An Y atom occupying a Sn lattice site in inverse spinel zinc orthostannate (#91) was studied in r2SCAN, where its distance from the Y atom to its nearest neighbour, O (charge +1) equals 2.17 Å, its displacement of the Y atom from the lattice site (charge +1) equals 0.29 Å, its distance from the Y atom to its nearest neighbour, O (charge 0) equals 2.15 Å, its displacement of the Y atom from the lattice site (charge 0) equals 0.09 Å, its distance from the Y atom to its nearest neighbour, O (charge -1) equals 2.18 Å and its displacement of the Y atom from the lattice site (charge -1) equals 0.11 Å.